Relaxed structures from a DFT study of S on N's site next to a vacancy of Al in AlN (P63mc)

They can include metastable forms and reference structures, such as a clean host or a free molecule. Learned potentials proposed many of the starting structures, and made any amorphous part.

A periodic cell (Al149N149S, net moment 2 μB), relaxed in r2SCAN:
299
Lattice="15.5355 0 0 -7.7677 13.4541 0 0 0 14.9367" pbc="T T T"
Al -0.001 1.795 0.003
Al 3.106 1.792 0.001
Al 9.322 1.793 -0.001
Al 12.428 1.795 0.002
Al -1.554 4.485 0.003
Al 1.552 4.485 0
Al 10.877 4.484 -0.001
Al -3.106 7.176 0
Al -0.003 7.177 0.001
Al -1.556 9.867 0.001
Al -6.214 12.559 0
Al -3.109 12.556 0.001
Al -0.002 12.557 -0.001
Al 3.106 12.56 -0.001
Al 6.214 12.56 -0.001
N 6.254 7.199 1.801
N 0 1.797 1.903
N 3.108 1.797 1.903
N 6.213 1.788 1.896
N 9.32 1.793 1.899
N 12.428 1.795 1.902
N -1.552 4.485 1.903
N 1.56 4.489 1.905
N 4.667 4.473 1.86
N 7.764 4.477 1.868
N 10.873 4.486 1.901
N -3.105 7.176 1.9
N 0.003 7.176 1.903
N 3.1 7.188 1.86
N 9.333 7.182 1.868
N -4.66 9.868 1.899
N -1.556 9.867 1.901
N 1.547 9.87 1.896
N 4.651 9.868 1.868
N 7.779 9.875 1.868
N -6.213 12.56 1.9
N -3.109 12.556 1.901
N -0.004 12.556 1.899
N 3.105 12.558 1.899
N 6.213 12.557 1.901
Al 4.687 6.295 2.26
Al 7.773 6.281 2.413
Al 6.218 8.974 2.413
Al 1.553 0.898 2.488
Al 4.66 0.894 2.489
Al 7.768 0.894 2.486
Al 10.875 0.898 2.488
Al 13.981 0.897 2.491
Al 0.003 3.59 2.492
Al 3.115 3.593 2.484
Al 6.219 3.581 2.476
Al 9.317 3.589 2.484
Al 12.427 3.589 2.491
Al -1.553 6.279 2.488
Al 1.561 6.284 2.484
Al 10.872 6.282 2.484
Al -3.109 8.969 2.488
Al -0.003 8.972 2.489
Al 3.103 8.978 2.476
Al 9.319 8.969 2.475
Al -4.663 11.66 2.488
Al -1.556 11.66 2.489
Al 1.55 11.664 2.486
Al 4.658 11.657 2.484
Al 7.768 11.658 2.484
N 7.982 6.15 4.286
N 6.209 9.22 4.286
N 1.55 0.897 4.388
N 4.657 0.889 4.392
N 7.773 0.885 4.388
N 10.876 0.899 4.388
N 13.982 0.898 4.391
N 6.228 3.536 4.383
N 0.008 3.593 4.393
N 3.115 3.583 4.391
N 9.324 3.574 4.386
N 12.429 3.589 4.391
N -1.556 6.277 4.388
N 1.553 6.289 4.391
N 10.881 6.281 4.387
N -3.11 8.969 4.39
N -0.01 8.972 4.392
N 3.068 9.008 4.383
N 9.323 8.971 4.383
N -4.663 11.659 4.39
N -1.558 11.659 4.391
N 1.545 11.672 4.388
N 4.649 11.671 4.386
N 7.772 11.666 4.387
S 5.011 6.482 4.475
Al -0.002 1.796 4.98
Al 3.101 1.779 4.983
Al 6.223 1.757 4.985
Al 9.323 1.784 4.981
Al 12.428 1.795 4.979
Al 7.759 4.437 5.008
Al -1.554 4.484 4.98
Al 1.56 4.49 4.989
Al 10.871 4.485 4.979
Al -3.105 7.177 4.981
Al -0.017 7.179 4.983
Al 9.348 7.202 5.012
Al -4.659 9.868 4.981
Al -1.562 9.867 4.982
Al 1.525 9.894 4.985
Al 4.615 9.884 5.008
Al 7.803 9.877 5.012
Al -6.213 12.56 4.981
Al -3.111 12.551 4.982
Al -0.006 12.555 4.982
Al 3.099 12.565 4.981
Al 6.212 12.555 4.979
Al 4.689 4.342 5.055
Al 2.997 7.272 5.055
N -0.002 1.794 6.88
N 3.102 1.79 6.881
N 6.213 1.788 6.885
N 9.319 1.79 6.879
N 12.427 1.794 6.879
N -1.555 4.484 6.88
N 1.552 4.485 6.887
N 4.653 4.455 6.92
N 7.764 4.476 6.89
N 10.873 4.484 6.878
N -3.108 7.175 6.879
N -0.007 7.175 6.881
N 3.077 7.185 6.92
N 9.327 7.176 6.891
N -4.665 9.865 6.88
N -1.558 9.866 6.881
N 1.547 9.87 6.885
N 4.65 9.869 6.89
N 7.77 9.872 6.891
N -6.216 12.558 6.879
N -3.111 12.555 6.881
N -0.005 12.555 6.881
N 3.102 12.559 6.879
N 6.211 12.557 6.878
N 6.223 7.182 7.182
Al 1.549 0.894 7.473
Al 4.657 0.893 7.474
Al 7.768 0.894 7.474
Al 10.874 0.897 7.471
Al 13.979 0.897 7.469
Al -0.005 3.586 7.472
Al 3.095 3.578 7.496
Al 6.22 3.581 7.5
Al 9.321 3.585 7.474
Al 12.426 3.587 7.469
Al -1.559 6.277 7.473
Al 1.538 6.274 7.496
Al 4.676 6.288 7.485
Al 7.754 6.286 7.492
Al 10.875 6.276 7.475
Al -3.112 8.968 7.471
Al -0.006 8.97 7.474
Al 3.103 8.979 7.5
Al 6.214 8.955 7.492
Al 9.315 8.967 7.484
Al -4.665 11.658 7.471
Al -1.557 11.659 7.472
Al 1.55 11.663 7.474
Al 4.658 11.663 7.474
Al 7.765 11.663 7.475
N 1.551 0.897 9.371
N 4.657 0.894 9.372
N 7.767 0.894 9.372
N 10.874 0.898 9.369
N 13.98 0.899 9.368
N -0.004 3.586 9.371
N 3.095 3.577 9.387
N 6.215 3.581 9.39
N 9.328 3.577 9.371
N 12.429 3.587 9.368
N -1.556 6.277 9.371
N 1.537 6.275 9.387
N 4.618 6.255 9.404
N 7.811 6.252 9.41
N 10.886 6.276 9.371
N -3.108 8.969 9.37
N -0.005 8.969 9.372
N 3.101 8.975 9.39
N 6.211 9.021 9.41
N 9.322 8.971 9.378
N -4.662 11.661 9.37
N -1.556 11.66 9.371
N 1.55 11.662 9.372
N 4.654 11.672 9.371
N 7.77 11.672 9.371
Al 6.215 7.177 9.855
Al -0.003 1.793 9.961
Al 3.103 1.787 9.966
Al 6.213 1.787 9.964
Al 9.322 1.79 9.961
Al 12.427 1.794 9.959
Al -1.556 4.484 9.961
Al 1.546 4.481 9.968
Al 4.652 4.478 9.971
Al 7.778 4.475 9.97
Al 10.876 4.483 9.958
Al -3.105 7.176 9.961
Al -0.009 7.177 9.966
Al 3.096 7.173 9.971
Al 9.333 7.172 9.966
Al -4.66 9.867 9.96
Al -1.557 9.867 9.961
Al 1.546 9.87 9.964
Al 4.657 9.881 9.97
Al 7.77 9.879 9.966
Al -6.214 12.56 9.961
Al -3.109 12.555 9.961
Al -0.003 12.556 9.962
Al 3.103 12.561 9.961
Al 6.212 12.56 9.958
N 6.214 7.177 11.821
N -0.001 1.794 11.861
N 3.105 1.789 11.863
N 6.213 1.784 11.86
N 9.321 1.79 11.859
N 12.428 1.794 11.859
N -1.554 4.485 11.861
N 1.548 4.482 11.864
N 4.658 4.475 11.87
N 7.772 4.47 11.864
N 10.877 4.483 11.857
N -3.103 7.177 11.86
N -0.006 7.178 11.863
N 3.096 7.179 11.87
N 9.336 7.181 11.861
N -4.655 9.871 11.858
N -1.556 9.867 11.86
N 1.543 9.871 11.86
N 4.649 9.879 11.864
N 7.779 9.878 11.861
N -6.212 12.561 11.86
N -3.108 12.556 11.86
N -0.003 12.556 11.86
N 3.103 12.561 11.859
N 6.213 12.562 11.857
Al 7.768 0.895 12.448
Al 10.875 0.898 12.449
Al 13.981 0.898 12.449
Al 3.101 3.583 12.445
Al 6.217 3.579 12.438
Al 9.326 3.583 12.446
Al 12.428 3.587 12.449
Al 1.546 6.277 12.445
Al 4.667 6.283 12.416
Al 7.769 6.279 12.403
Al 10.88 6.277 12.445
Al -3.107 8.97 12.449
Al 3.1 8.977 12.438
Al 6.215 8.972 12.403
Al 9.327 8.974 12.439
Al -4.661 11.661 12.449
Al -1.556 11.66 12.449
Al 1.551 11.663 12.448
Al 4.659 11.668 12.446
Al 7.768 11.667 12.445
Al 1.552 0.897 12.452
Al 4.659 0.893 12.45
Al -0.003 3.587 12.452
Al -1.555 6.278 12.452
Al -0.005 8.971 12.45
N 7.769 0.895 14.348
N 10.876 0.898 14.349
N 13.982 0.9 14.35
N 3.099 3.583 14.343
N 6.218 3.577 14.333
N 9.329 3.583 14.344
N 12.43 3.587 14.35
N 1.545 6.276 14.343
N 4.662 6.28 14.338
N 7.783 6.273 14.308
N 10.884 6.275 14.343
N -3.107 8.969 14.349
N 3.099 8.979 14.333
N 6.216 8.987 14.308
N 9.327 8.974 14.336
N -4.661 11.662 14.349
N -1.555 11.66 14.349
N 1.552 11.664 14.348
N 4.659 11.671 14.344
N 7.768 11.672 14.343
N 1.552 0.899 14.352
N 4.659 0.895 14.35
N -0.001 3.588 14.353
N -1.553 6.278 14.352
N -0.003 8.97 14.35
Al 6.215 1.789 14.933
Al 4.663 4.469 14.893
Al 7.771 4.48 14.906
Al 3.094 7.187 14.893
Al 6.24 7.191 14.851
Al 9.33 7.178 14.907
Al -4.66 9.868 14.935
Al 1.549 9.871 14.933
Al 4.657 9.873 14.906
Al 7.773 9.874 14.907

A periodic cell (Al149N149S, charge -1, net moment 1 μB), relaxed in r2SCAN:
299
Lattice="15.5355 0 0 -7.7677 13.4541 0 0 0 14.9367" pbc="T T T"
Al 0.004 1.792 -0.001
Al 3.111 1.806 0.009
Al 6.215 1.804 0.01
Al 9.319 1.794 0
Al 12.429 1.795 0.001
Al -1.55 4.482 0.003
Al 4.673 4.464 0.025
Al 10.873 4.483 0.001
Al -3.106 7.174 0.001
Al -4.663 9.865 0.004
Al -1.55 9.864 0.006
Al -6.213 12.558 0.002
Al -3.107 12.561 0.005
Al 0 12.558 0.002
Al 3.108 12.56 0.001
Al 6.216 12.56 -0.001
N 4.673 4.275 1.82
N 6.433 7.308 1.795
N -0.008 1.781 1.899
N 3.083 1.762 1.903
N 6.242 1.756 1.903
N 9.326 1.79 1.901
N 12.428 1.795 1.902
N 1.527 4.448 1.894
N -1.557 4.481 1.905
N 7.775 4.471 1.89
N 10.875 4.482 1.902
N -3.109 7.175 1.901
N -0.001 7.167 1.905
N 9.326 7.168 1.899
N -4.663 9.862 1.903
N -1.548 9.859 1.906
N 1.551 9.886 1.902
N 4.672 9.927 1.896
N 7.766 9.877 1.898
N -6.217 12.548 1.901
N -3.108 12.549 1.903
N 0.001 12.551 1.9
N 3.105 12.567 1.904
N 6.221 12.572 1.9
S 3.447 7.021 2.01
Al 1.549 0.889 2.493
Al 4.662 0.906 2.481
Al 7.772 0.89 2.494
Al 10.874 0.905 2.494
Al 13.981 0.902 2.494
Al -0.009 3.563 2.494
Al 3.143 3.592 2.481
Al 6.188 3.585 2.48
Al 9.316 3.582 2.489
Al 12.425 3.587 2.493
Al 7.781 6.237 2.513
Al -1.566 6.274 2.493
Al 10.875 6.274 2.491
Al -3.109 8.969 2.492
Al 0.008 8.966 2.5
Al 6.197 9.013 2.518
Al 9.313 8.963 2.489
Al -4.662 11.659 2.49
Al -1.555 11.66 2.491
Al 1.546 11.679 2.495
Al 4.671 11.701 2.497
Al 7.768 11.667 2.492
Al 1.458 6.183 2.562
Al 3.122 9.126 2.567
N 1.545 0.891 4.394
N 4.659 0.894 4.387
N 7.773 0.892 4.394
N 10.875 0.9 4.394
N 13.978 0.899 4.394
N -0.006 3.584 4.396
N 3.096 3.583 4.393
N 6.221 3.578 4.392
N 9.321 3.588 4.391
N 12.426 3.589 4.393
N -1.562 6.28 4.393
N 1.519 6.272 4.431
N 7.77 6.277 4.397
N 10.874 6.278 4.39
N -3.11 8.969 4.392
N -0.003 8.971 4.4
N 3.094 9.015 4.437
N 6.208 8.983 4.401
N 9.317 8.969 4.39
N -4.664 11.658 4.391
N -1.555 11.659 4.392
N 1.549 11.668 4.395
N 4.661 11.67 4.399
N 7.765 11.663 4.392
N 4.661 6.291 4.782
Al 0 1.792 4.984
Al 3.106 1.798 4.971
Al 6.213 1.797 4.972
Al 9.318 1.796 4.981
Al 12.427 1.796 4.983
Al -1.555 4.484 4.983
Al 1.56 4.473 4.998
Al 4.661 4.499 4.97
Al 7.753 4.482 4.981
Al 10.87 4.485 4.98
Al -3.114 7.176 4.983
Al -0.016 7.179 5.005
Al 3.11 7.178 5
Al 6.204 7.173 5.008
Al 9.317 7.174 4.982
Al -4.665 9.866 4.979
Al -1.559 9.869 4.983
Al 1.538 9.882 5.011
Al 4.664 9.875 5.013
Al 7.766 9.868 4.985
Al -6.215 12.557 4.981
Al -3.11 12.56 4.976
Al -0.005 12.562 4.985
Al 3.104 12.563 4.986
Al 6.216 12.562 4.986
N -0.004 1.792 6.883
N 3.099 1.778 6.875
N 6.219 1.778 6.876
N 9.322 1.793 6.881
N 12.427 1.795 6.883
N 4.659 4.42 6.908
N -1.558 4.485 6.883
N 1.547 4.481 6.894
N 7.771 4.484 6.882
N 10.876 4.485 6.88
N -3.11 7.177 6.882
N -0.022 7.181 6.898
N 3.044 7.213 6.92
N 6.274 7.214 6.924
N 9.335 7.178 6.88
N -4.661 9.867 6.88
N -1.56 9.868 6.883
N 1.537 9.884 6.902
N 4.662 9.875 6.903
N 7.776 9.88 6.882
N -6.215 12.555 6.881
N -3.109 12.553 6.878
N -0.003 12.557 6.884
N 3.104 12.561 6.885
N 6.214 12.561 6.885
Al 4.659 6.277 7.294
Al 1.553 0.894 7.468
Al 4.659 0.897 7.461
Al 7.767 0.896 7.468
Al 10.873 0.9 7.472
Al 13.981 0.9 7.473
Al -0.003 3.586 7.472
Al 3.107 3.573 7.468
Al 6.215 3.575 7.464
Al 9.32 3.588 7.466
Al 12.426 3.588 7.471
Al -1.563 6.277 7.477
Al 1.539 6.282 7.48
Al 7.781 6.28 7.475
Al 10.876 6.278 7.47
Al -3.111 8.97 7.471
Al -0.009 8.973 7.48
Al 3.095 8.98 7.485
Al 6.226 8.981 7.484
Al 9.321 8.97 7.468
Al -4.661 11.66 7.469
Al -1.557 11.662 7.471
Al 1.548 11.671 7.48
Al 4.66 11.668 7.477
Al 7.77 11.665 7.473
N 4.661 6.279 9.303
N 1.55 0.893 9.368
N 4.66 0.893 9.362
N 7.771 0.893 9.368
N 10.876 0.899 9.371
N 13.98 0.898 9.372
N -0.009 3.583 9.369
N 3.095 3.575 9.364
N 6.228 3.576 9.361
N 9.329 3.583 9.365
N 12.428 3.587 9.371
N -1.56 6.277 9.375
N 1.54 6.274 9.379
N 7.785 6.272 9.37
N 10.879 6.278 9.37
N -3.108 8.969 9.373
N -0.006 8.972 9.377
N 3.104 8.984 9.383
N 6.219 8.987 9.377
N 9.324 8.971 9.368
N -4.661 11.659 9.37
N -1.555 11.66 9.372
N 1.552 11.667 9.377
N 4.66 11.672 9.373
N 7.769 11.664 9.372
Al 1.551 4.477 9.947
Al 4.662 4.489 9.897
Al 7.771 4.479 9.947
Al 3.12 7.167 9.914
Al 6.208 7.169 9.903
Al 0.001 1.792 9.959
Al 3.108 1.79 9.955
Al 6.214 1.791 9.952
Al 9.32 1.794 9.958
Al 12.428 1.795 9.961
Al -1.555 4.483 9.962
Al 10.875 4.484 9.959
Al -3.109 7.175 9.964
Al -0.005 7.176 9.958
Al 9.325 7.176 9.956
Al -4.661 9.867 9.961
Al -1.557 9.868 9.964
Al 1.548 9.871 9.958
Al 4.663 9.875 9.951
Al 7.772 9.87 9.959
Al -6.213 12.558 9.961
Al -3.108 12.559 9.96
Al -0.003 12.56 9.963
Al 3.106 12.562 9.963
Al 6.216 12.56 9.961
N 3.108 1.785 11.85
N 6.215 1.783 11.847
N 1.548 4.476 11.841
N 4.664 4.468 11.801
N 7.776 4.479 11.84
N 3.111 7.173 11.838
N 6.226 7.178 11.813
N 4.665 9.877 11.845
N 0.001 1.791 11.858
N 9.322 1.792 11.857
N 12.429 1.794 11.86
N -1.554 4.484 11.861
N 10.877 4.484 11.858
N -3.106 7.176 11.864
N -0.007 7.179 11.856
N 9.331 7.179 11.853
N -4.659 9.866 11.861
N -1.555 9.866 11.865
N 1.546 9.871 11.855
N 7.775 9.87 11.856
N -6.213 12.556 11.86
N -3.107 12.555 11.86
N -0.001 12.556 11.862
N 3.107 12.559 11.861
N 6.217 12.559 11.86
Al 1.558 0.898 12.45
Al 7.765 0.898 12.45
Al 10.874 0.899 12.45
Al 13.984 0.898 12.448
Al 0.002 3.585 12.447
Al 3.113 3.586 12.426
Al 6.215 3.584 12.424
Al 9.32 3.587 12.446
Al 1.548 6.268 12.407
Al 4.684 6.253 12.374
Al 7.772 6.273 12.416
Al 10.875 6.277 12.449
Al 0 8.969 12.45
Al 3.111 8.979 12.405
Al 6.215 8.967 12.417
Al 9.322 8.968 12.449
Al 1.553 11.662 12.45
Al 4.663 11.664 12.446
Al 7.77 11.661 12.449
Al 4.662 0.899 12.451
Al 12.428 3.588 12.45
Al -1.553 6.277 12.451
Al -3.107 8.97 12.453
Al -4.66 11.661 12.451
Al -1.555 11.661 12.452
N 1.554 0.895 14.346
N 4.662 0.897 14.349
N 7.771 0.893 14.345
N 10.876 0.898 14.349
N 13.981 0.899 14.347
N -0.003 3.586 14.344
N 3.098 3.585 14.311
N 6.234 3.576 14.306
N 9.327 3.585 14.344
N 12.43 3.588 14.35
N 4.697 6.245 14.251
N 1.551 6.27 14.311
N 7.78 6.269 14.312
N 10.878 6.277 14.349
N 3.113 8.98 14.307
N 6.209 8.973 14.316
N 9.319 8.966 14.35
N 1.556 11.658 14.35
N 4.661 11.666 14.345
N 7.767 11.659 14.348
N -1.549 6.278 14.352
N -3.106 8.969 14.352
N 0.006 8.966 14.354
N -4.66 11.658 14.35
N -1.553 11.657 14.352
Al 3.145 7.154 14.73
Al 1.564 4.475 14.93
Al 7.761 4.479 14.925
Al 0.014 7.168 14.935
Al 6.21 7.158 14.866
Al 9.315 7.168 14.934
Al 1.563 9.862 14.933
Al 4.665 9.87 14.926
Al 7.759 9.861 14.932

A periodic cell (Al149N149S, charge -2), relaxed in r2SCAN:
299
Lattice="15.5355 0 0 -7.7677 13.4541 0 0 0 14.9367" pbc="T T T"
Al 0.002 1.791 0.001
Al 3.111 1.811 0.013
Al 6.214 1.811 0.014
Al 9.318 1.796 0.003
Al 12.428 1.794 0.002
Al -1.552 4.481 0.004
Al 4.674 4.477 0.035
Al 10.87 4.485 0.003
Al -3.109 7.173 0.004
Al 0.014 7.167 0
Al 6.227 7.167 0.035
Al 9.306 7.166 0.014
Al -4.667 9.863 0.008
Al -1.551 9.864 0.008
Al 1.567 9.858 0
Al 7.754 9.854 0.013
Al -6.216 12.557 0.005
Al -3.108 12.563 0.008
Al 0.001 12.559 0.004
Al 3.11 12.557 0.004
Al 6.217 12.556 0.001
N 4.657 4.252 1.821
N 6.413 7.294 1.821
N -0.013 1.779 1.901
N 3.076 1.756 1.905
N 6.244 1.758 1.905
N 9.328 1.792 1.902
N 12.427 1.794 1.903
N 1.515 4.442 1.895
N -1.561 4.479 1.906
N 7.778 4.478 1.889
N 10.88 4.479 1.902
N -3.101 7.175 1.902
N -0.016 7.166 1.904
N 9.367 7.167 1.905
N -4.657 9.866 1.905
N -1.547 9.862 1.908
N 1.553 9.884 1.904
N 4.678 9.92 1.895
N 7.785 9.911 1.905
N -6.214 12.557 1.903
N -3.106 12.553 1.905
N 0.003 12.551 1.902
N 3.108 12.565 1.906
N 6.22 12.575 1.901
S 3.412 6.999 2.029
Al 1.547 0.888 2.494
Al 4.662 0.913 2.48
Al 7.773 0.893 2.493
Al 10.873 0.903 2.494
Al 13.978 0.899 2.494
Al -0.014 3.56 2.495
Al 3.135 3.586 2.478
Al 6.187 3.603 2.473
Al 9.309 3.594 2.487
Al 12.422 3.585 2.494
Al -1.569 6.274 2.495
Al 7.741 6.293 2.473
Al 10.88 6.274 2.493
Al 6.229 8.945 2.478
Al -3.109 8.968 2.491
Al 0.009 8.963 2.499
Al 9.307 8.959 2.48
Al -4.663 11.661 2.489
Al -1.554 11.662 2.491
Al 1.549 11.676 2.495
Al 4.677 11.685 2.495
Al 7.772 11.67 2.494
Al 1.442 6.184 2.56
Al 3.133 9.112 2.56
N 1.543 0.892 4.397
N 4.658 0.896 4.389
N 7.773 0.892 4.395
N 10.874 0.899 4.395
N 13.976 0.9 4.396
N -0.011 3.581 4.399
N 3.088 3.579 4.393
N 6.22 3.579 4.389
N 9.323 3.586 4.391
N 12.426 3.586 4.395
N -1.564 6.278 4.396
N 1.506 6.267 4.435
N 7.778 6.277 4.389
N 10.881 6.275 4.395
N -3.108 8.969 4.393
N -0.004 8.971 4.402
N 3.093 9.015 4.435
N 6.212 8.989 4.393
N 9.321 8.971 4.389
N -4.662 11.661 4.392
N -1.554 11.661 4.393
N 1.548 11.669 4.396
N 4.66 11.672 4.399
N 7.766 11.671 4.397
N 4.649 6.285 4.866
Al -0.003 1.791 4.985
Al 3.103 1.797 4.972
Al 6.213 1.801 4.969
Al 9.317 1.798 4.979
Al 12.425 1.795 4.984
Al -1.558 4.483 4.984
Al 1.556 4.472 4.999
Al 4.657 4.487 4.968
Al 7.754 4.492 4.967
Al 10.868 4.485 4.979
Al -3.115 7.176 4.984
Al -0.021 7.178 5.008
Al 3.095 7.182 4.996
Al 6.21 7.177 4.968
Al 9.314 7.172 4.969
Al -4.667 9.866 4.975
Al -1.559 9.869 4.983
Al 1.54 9.882 5.008
Al 4.672 9.87 4.999
Al 7.763 9.867 4.972
Al -6.216 12.558 4.983
Al -3.11 12.562 4.975
Al -0.004 12.563 4.984
Al 3.106 12.56 4.984
Al 6.215 12.56 4.985
N -0.005 1.791 6.886
N 3.097 1.775 6.877
N 6.22 1.776 6.874
N 9.322 1.792 6.881
N 12.427 1.794 6.885
N 4.657 4.401 6.906
N -1.559 4.485 6.885
N 1.545 4.48 6.897
N 7.771 4.482 6.875
N 10.876 4.484 6.881
N -3.109 7.178 6.884
N -0.028 7.181 6.901
N 3.026 7.222 6.918
N 6.284 7.22 6.906
N 9.34 7.178 6.874
N -4.659 9.869 6.879
N -1.56 9.869 6.884
N 1.534 9.886 6.901
N 4.66 9.876 6.897
N 7.778 9.884 6.877
N -6.214 12.556 6.883
N -3.109 12.554 6.879
N -0.004 12.557 6.884
N 3.104 12.561 6.885
N 6.213 12.562 6.886
Al 4.659 6.279 7.215
Al 1.552 0.893 7.469
Al 4.659 0.898 7.46
Al 7.766 0.896 7.467
Al 10.872 0.9 7.472
Al 13.979 0.898 7.474
Al -0.005 3.586 7.473
Al 3.105 3.571 7.47
Al 6.216 3.574 7.461
Al 9.317 3.59 7.463
Al 12.424 3.588 7.472
Al -1.566 6.277 7.479
Al 1.536 6.282 7.481
Al 7.78 6.283 7.461
Al 10.874 6.279 7.467
Al -3.112 8.971 7.471
Al -0.008 8.974 7.48
Al 3.094 8.982 7.481
Al 6.228 8.978 7.47
Al 9.319 8.969 7.46
Al -4.661 11.66 7.468
Al -1.557 11.663 7.471
Al 1.548 11.671 7.479
Al 4.66 11.664 7.473
Al 7.77 11.663 7.469
N 4.66 6.279 9.278
N 1.55 0.893 9.37
N 4.66 0.893 9.362
N 7.77 0.893 9.368
N 10.875 0.898 9.372
N 13.979 0.898 9.373
N -0.011 3.582 9.37
N 3.093 3.574 9.366
N 6.229 3.575 9.359
N 9.329 3.583 9.362
N 12.427 3.586 9.372
N -1.561 6.276 9.377
N 1.537 6.273 9.379
N 7.786 6.272 9.359
N 10.879 6.277 9.368
N -3.108 8.97 9.373
N -0.006 8.973 9.378
N 3.103 8.985 9.379
N 6.218 8.988 9.366
N 9.324 8.971 9.362
N -4.66 11.66 9.37
N -1.555 11.66 9.373
N 1.551 11.667 9.377
N 4.659 11.671 9.37
N 7.769 11.665 9.37
Al 1.551 4.478 9.949
Al 4.663 4.498 9.889
Al 7.77 4.483 9.944
Al 3.127 7.163 9.904
Al 6.203 7.166 9.889
Al 4.665 9.871 9.949
Al 0 1.792 9.96
Al 3.108 1.791 9.956
Al 6.213 1.794 9.953
Al 9.319 1.795 9.958
Al 12.427 1.794 9.962
Al -1.557 4.483 9.963
Al 10.872 4.485 9.958
Al -3.111 7.175 9.964
Al -0.005 7.176 9.96
Al 9.32 7.176 9.953
Al -4.664 9.866 9.961
Al -1.557 9.868 9.966
Al 1.551 9.869 9.96
Al 7.77 9.866 9.956
Al -6.215 12.557 9.961
Al -3.109 12.56 9.961
Al -0.002 12.56 9.964
Al 3.107 12.56 9.963
Al 6.215 12.557 9.96
N 6.214 1.784 11.847
N 1.547 4.476 11.841
N 4.664 4.472 11.797
N 7.775 4.48 11.834
N 3.114 7.171 11.831
N 6.227 7.178 11.797
N 9.33 7.179 11.847
N 4.664 9.875 11.841
N -0.001 1.791 11.858
N 3.108 1.786 11.851
N 9.322 1.792 11.857
N 12.428 1.794 11.861
N -1.555 4.484 11.861
N 10.876 4.484 11.857
N -3.107 7.176 11.863
N -0.007 7.178 11.856
N -4.66 9.866 11.861
N -1.555 9.867 11.866
N 1.547 9.87 11.856
N 7.775 9.869 11.851
N -6.213 12.556 11.86
N -3.107 12.556 11.861
N -0.001 12.556 11.863
N 3.107 12.558 11.861
N 6.216 12.558 11.858
Al 13.983 0.896 12.45
Al 0.003 3.586 12.448
Al 3.116 3.591 12.427
Al 6.214 3.589 12.425
Al 9.316 3.59 12.448
Al 1.554 6.27 12.409
Al 4.693 6.259 12.388
Al 7.765 6.277 12.425
Al 3.115 8.973 12.409
Al 6.215 8.959 12.427
Al 4.663 11.658 12.448
Al 1.558 0.898 12.452
Al 4.662 0.901 12.454
Al 7.764 0.9 12.452
Al 10.873 0.898 12.452
Al 12.426 3.588 12.452
Al -1.554 6.277 12.452
Al 10.87 6.279 12.452
Al -3.11 8.969 12.455
Al 0.001 8.968 12.452
Al 9.318 8.966 12.454
Al -4.661 11.66 12.453
Al -1.555 11.662 12.455
Al 1.554 11.66 12.452
Al 7.769 11.655 12.452
N 1.553 0.896 14.346
N 7.77 0.893 14.347
N 10.875 0.896 14.35
N 13.98 0.897 14.347
N -0.005 3.585 14.345
N 3.096 3.587 14.309
N 6.233 3.578 14.305
N 9.328 3.583 14.343
N 12.429 3.587 14.35
N 1.552 6.27 14.311
N 4.706 6.251 14.258
N 7.785 6.266 14.305
N 10.879 6.277 14.347
N 3.113 8.974 14.311
N 6.209 8.978 14.309
N 4.66 11.665 14.345
N 7.768 11.66 14.346
N 4.662 0.899 14.351
N -1.549 6.277 14.351
N -3.105 8.969 14.353
N 0.005 8.966 14.355
N 9.32 8.967 14.351
N -4.66 11.659 14.351
N -1.553 11.658 14.353
N 1.556 11.656 14.351
Al 3.156 7.146 14.749
Al 1.564 4.476 14.931
Al 7.759 4.489 14.929
Al 4.673 9.861 14.931
